Calculations on Al4InP4N (Imm2) with r²SCAN yield a Hill-averaged shear modulus GH of 52.76 GPa, a VRH-averaged elastic modulus E of 134.3 GPa, a νH of 0.273, an estimated Vickers hardness (empirical correlation) of 7.967 GPa and a polycrystalline P-wave velocity of 7.345 km/s. Calculations on Sn2CoPd2Au (P3m1) with PET-OMat-S (machine-learned potential) yield a Hill-averaged shear modulus GH of 23.37 GPa, a VRH-averaged elastic modulus E of 65.94 GPa, a single-crystal elastic constant C11 of 180.5 GPa, a single-crystal elastic constant C12 of 115.3 GPa, a single-crystal elastic constant C13 of 94.35 GPa and a single-crystal elastic constant C33 of 152.2 GPa. With MACE-MPA-0 (machine-learned potential), we obtain for Sr2Al3GaSe8 (Pm) a Hill-averaged shear modulus GH of 19.60 GPa, a VRH-averaged elastic modulus E of 49.01 GPa, a νH of 0.250, a polycrystalline P-wave velocity of 3.784 km/s, a transverse sound velocity vt of the polycrystalline aggregate of 2.183 km/s and a Debye temperature (elastic) of 238.7 K. With PET-OMat-S (machine-learned potential), we obtain for Ni6PdCr (P4/mmm) a Hill-averaged shear modulus GH of 83.29 GPa, a VRH-averaged elastic modulus E of 217.7 GPa, a νH of 0.307, a polycrystalline P-wave velocity of 5.684 km/s, a transverse sound velocity vt of the polycrystalline aggregate of 2.999 km/s and a Debye temperature (elastic) of 443.0 K. Calculations on Pt9FeCr2 (P4/mmm) with PET-OMat-S (machine-learned potential) yield a Hill-averaged shear modulus GH of 83.97 GPa, a VRH-averaged elastic modulus E of 218.4 GPa, a single-crystal elastic constant C11 of 261.4 GPa, a single-crystal elastic constant C12 of 146.2 GPa, a single-crystal elastic constant C13 of 143.7 GPa and a single-crystal elastic constant C33 of 253.9 GPa. With MACE-MPA-0 (machine-learned potential), we obtain for NbMnGa (P63/mmc) a Hill-averaged shear modulus GH of 62.09 GPa, a VRH-averaged elastic modulus E of 162.3 GPa, a single-crystal elastic constant C11 of 237.2 GPa, a single-crystal elastic constant C12 of 104.6 GPa, a single-crystal elastic constant C13 of 86.68 GPa and a single-crystal elastic constant C33 of 232.5 GPa. Calculations on Sn3Mn13 (Pm-3m) with PET-OMat-S (machine-learned potential) yield a Hill-averaged shear modulus GH of 73.67 GPa, a VRH-averaged elastic modulus E of 162.9 GPa, a single-crystal elastic constant C11 of 126.0 GPa, a single-crystal elastic constant C12 of 40.39 GPa, a single-crystal elastic constant C44 of 106.0 GPa and a νH of 0.106. Calculations on MgHgCdS3 (P3m1) with PET-MAD-S 1.6+D3(BJ) (machine-learned potential) yield a Hill-averaged shear modulus GH of 14.99 GPa, a VRH-averaged elastic modulus E of 41.47 GPa, a single-crystal elastic constant C11 of 80.15 GPa, a single-crystal elastic constant C12 of 53.47 GPa, a single-crystal elastic constant C13 of 43.51 GPa and a single-crystal elastic constant C33 of 92.76 GPa. With MACE-MPA-0 (machine-learned potential), we obtain for Sr4SO3 (P-43m) a Hill-averaged shear modulus GH of 5.14 GPa, a VRH-averaged elastic modulus E of 14.87 GPa, a single-crystal elastic constant C11 of 51.91 GPa, a single-crystal elastic constant C12 of 43.61 GPa, a single-crystal elastic constant C44 of 5.93 GPa and a νH of 0.447. Calculations on SnSi7 (P-4m2) (on the lattice of GeSi7) with PET-OMAD-S (machine-learned potential) yield a Hill-averaged shear modulus GH of 39.41 GPa, a VRH-averaged elastic modulus E of 104.9 GPa, a single-crystal elastic constant C11 of 164.2 GPa, a single-crystal elastic constant C12 of 63.16 GPa, a single-crystal elastic constant C13 of 84.55 GPa and a single-crystal elastic constant C33 of 136.5 GPa. With PET-MAD-S 1.6 (machine-learned potential), we obtain for ZnBe2SSe2 (Cmc21) a Hill-averaged shear modulus GH of 47.85 GPa, a VRH-averaged elastic modulus E of 119.3 GPa, a νH of 0.247, a polycrystalline P-wave velocity of 5.802 km/s, a transverse sound velocity vt of the polycrystalline aggregate of 3.363 km/s and a Debye temperature (elastic) of 424.9 K. Calculations on Mn8CrVAl6 (I4/mmm) with PET-OMat-S (machine-learned potential) yield a Hill-averaged shear modulus GH of 73.85 GPa, a VRH-averaged elastic modulus E of 188.1 GPa, a single-crystal elastic constant C11 of 265.0 GPa, a single-crystal elastic constant C12 of 56.55 GPa, a single-crystal elastic constant C13 of 115.4 GPa and a single-crystal elastic constant C33 of 156.2 GPa. Calculations on Cd2SnGeP4 (Ama2) with MACE-MPA-0 (machine-learned potential) yield a Hill-averaged shear modulus GH of 16.40 GPa, a VRH-averaged elastic modulus E of 44.82 GPa, a νH of 0.366, a polycrystalline P-wave velocity of 4.193 km/s, a transverse sound velocity vt of the polycrystalline aggregate of 1.926 km/s and a Debye temperature (elastic) of 219.9 K. With r²SCAN, we obtain for Sr6SnSiNF (F-43m) a Hill-averaged shear modulus GH of 34.77 GPa, a VRH-averaged elastic modulus E of 81.93 GPa, a single-crystal elastic constant C11 of 90.04 GPa, a single-crystal elastic constant C12 of 18.64 GPa and a single-crystal elastic constant C44 of 34.16 GPa. Calculations on WPd3 (Pm-3m) with PET-OMat-S (machine-learned potential) yield a Hill-averaged shear modulus GH of 85.68 GPa, a VRH-averaged elastic modulus E of 230.0 GPa, a single-crystal elastic constant C11 of 325.1 GPa, a single-crystal elastic constant C12 of 202.0 GPa, a single-crystal elastic constant C44 of 106.9 GPa and an ω_max(Γ) of the simulation cell of 201.6 cm-1. Calculations on NiCoW2Si2 (R-3m) with PET-OMat-S (machine-learned potential) yield a Hill-averaged shear modulus GH of 36.35 GPa, a VRH-averaged elastic modulus E of 102.4 GPa, a single-crystal elastic constant C11 of 214.8 GPa, a single-crystal elastic constant C12 of 185.8 GPa, a single-crystal elastic constant C13 of 148.1 GPa and a single-crystal elastic constant C33 of 283.5 GPa. Calculations on NiPdFe (C2/m) with MACE-MPA-0 (machine-learned potential) yield a Hill-averaged shear modulus GH of 70.33 GPa, a VRH-averaged elastic modulus E of 186.4 GPa, a νH of 0.326, a polycrystalline P-wave velocity of 5.374 km/s, a transverse sound velocity vt of the polycrystalline aggregate of 2.733 km/s and a Debye temperature (elastic) of 387.9 K. Calculations on MgHg2SeTe2 (P3m1) (on the lattice of Hg2CdSeTe2) with PET-MAD-S 1.6 (machine-learned potential) yield a Hill-averaged shear modulus GH of 12.68 GPa, a VRH-averaged elastic modulus E of 34.12 GPa, a single-crystal elastic constant C11 of 58.34 GPa, a single-crystal elastic constant C12 of 28.72 GPa, a single-crystal elastic constant C13 of 23.42 GPa and a single-crystal elastic constant C33 of 64.45 GPa. With PET-OMat-S (machine-learned potential), we obtain for Mo4W2Nb (I4mm) a Hill-averaged shear modulus GH of 110.4 GPa, a VRH-averaged elastic modulus E of 288.6 GPa, a single-crystal elastic constant C11 of 436.3 GPa, a single-crystal elastic constant C12 of 159.2 GPa, a single-crystal elastic constant C13 of 157.1 GPa and a single-crystal elastic constant C33 of 430.4 GPa. Calculations on SnGa2Fe5 (I4/mmm) with MACE-MPA-0 (machine-learned potential) (remark: doubtful: it relaxed to a cell whose proportions differ from the given one's by over 8%) yield a Hill-averaged shear modulus GH of 35.93 GPa, a VRH-averaged elastic modulus E of 99.19 GPa, a single-crystal elastic constant C11 of 225.6 GPa, a single-crystal elastic constant C12 of 53.50 GPa, a single-crystal elastic constant C13 of 134.7 GPa and a single-crystal elastic constant C33 of 146.5 GPa. Calculations on HfS2I2 (P-1) with PET-MAD-S 1.6+D3(BJ) (machine-learned potential) yield a Hill-averaged shear modulus GH of 12.15 GPa, a VRH-averaged elastic modulus E of 30.04 GPa and a νH of 0.237. Calculations on TaCo4Al5 (P4/mmm) with PET-OMat-S (machine-learned potential) yield a Hill-averaged shear modulus GH of 97.48 GPa, a VRH-averaged elastic modulus E of 245.4 GPa, a single-crystal elastic constant C11 of 276.0 GPa, a single-crystal elastic constant C12 of 107.4 GPa, a single-crystal elastic constant C13 of 131.3 GPa and a single-crystal elastic constant C33 of 234.8 GPa. Calculations on Cr5VTa4 (P4/mmm) with MACE-MPA-0 (machine-learned potential) yield a Hill-averaged shear modulus GH of 85.95 GPa, a VRH-averaged elastic modulus E of 230.2 GPa, a single-crystal elastic constant C11 of 437.9 GPa, a single-crystal elastic constant C12 of 135.8 GPa, a single-crystal elastic constant C13 of 140.9 GPa and a single-crystal elastic constant C33 of 433.2 GPa. With r²SCAN, we obtain for CsGeO6Cl (P312) a Hill-averaged shear modulus GH of 32.57 GPa, a VRH-averaged elastic modulus E of 84.61 GPa, a single-crystal elastic constant C11 of 194.5 GPa, a single-crystal elastic constant C12 of 80.04 GPa, a single-crystal elastic constant C13 of 17.04 GPa and a single-crystal elastic constant C33 of 88.58 GPa. With PET-OMat-S (machine-learned potential), we obtain for NiRu2Mo3 (P-6m2) a Hill-averaged shear modulus GH of 74.63 GPa, a VRH-averaged elastic modulus E of 202.3 GPa, a single-crystal elastic constant C11 of 314.2 GPa, a single-crystal elastic constant C12 of 212.5 GPa, a single-crystal elastic constant C13 of 168.1 GPa and a single-crystal elastic constant C33 of 377.5 GPa. Calculations on Rh6Sc2B (Fm-3m) with PET-MAD-S 1.6 (machine-learned potential) yield a Hill-averaged shear modulus GH of 78.53 GPa, a VRH-averaged elastic modulus E of 208.6 GPa, a single-crystal elastic constant C11 of 293.0 GPa, a single-crystal elastic constant C12 of 157.4 GPa, a single-crystal elastic constant C44 of 86.63 GPa and a νH of 0.328. With PET-OMat-S (machine-learned potential), we obtain for CuCoRu2W4 (Amm2) a Hill-averaged shear modulus GH of 104.2 GPa, a VRH-averaged elastic modulus E of 275.2 GPa, a νH of 0.321, a polycrystalline P-wave velocity of 5.077 km/s, a transverse sound velocity vt of the polycrystalline aggregate of 2.607 km/s and a Debye temperature (elastic) of 357.7 K. Calculations on Sn7Gd3 (Cmmm) with MACE-MPA-0 (machine-learned potential) yield a Hill-averaged shear modulus GH of 34.34 GPa, a VRH-averaged elastic modulus E of 85.20 GPa, a νH of 0.241, a polycrystalline P-wave velocity of 3.518 km/s, a transverse sound velocity vt of the polycrystalline aggregate of 2.056 km/s and a Debye temperature (elastic) of 227.3 K. With Stillinger-Weber (force field), we obtain for HgCd4Se2Te3 (R3m) a Hill-averaged shear modulus GH of 21.79 GPa, a VRH-averaged elastic modulus E of 56.54 GPa, a single-crystal elastic constant C11 of 77.68 GPa, a single-crystal elastic constant C12 of 31.82 GPa, a single-crystal elastic constant C13 of 29.47 GPa and a single-crystal elastic constant C33 of 81.30 GPa. With MACE-MPA-0 (machine-learned potential), we obtain for Cu4Ni (P42/m) a Hill-averaged shear modulus GH of 53.44 GPa, a VRH-averaged elastic modulus E of 142.2 GPa, a single-crystal elastic constant C11 of 196.6 GPa, a single-crystal elastic constant C12 of 99.55 GPa, a single-crystal elastic constant C13 of 123.2 GPa and a single-crystal elastic constant C33 of 171.0 GPa. With SevenNet-l3i5 (machine-learned potential), we obtain for Cu3SbS4 (Amm2) (Ima2 order) a Hill-averaged shear modulus GH of 13.52 GPa, a VRH-averaged elastic modulus E of 37.63 GPa, an ω_max(Γ) of the simulation cell of 284.9 cm-1, a νH of 0.392, a polycrystalline P-wave velocity of 4.012 km/s and a transverse sound velocity vt of the polycrystalline aggregate of 1.689 km/s. Calculations on Sr6CTeCl6 (P4/mmm) with PET-OMat-S (machine-learned potential) yield a Hill-averaged shear modulus GH of 17.78 GPa, a VRH-averaged elastic modulus E of 43.85 GPa, a single-crystal elastic constant C11 of 66.36 GPa, a single-crystal elastic constant C12 of 7.56 GPa, a single-crystal elastic constant C13 of 7.81 GPa and a single-crystal elastic constant C33 of 67.78 GPa.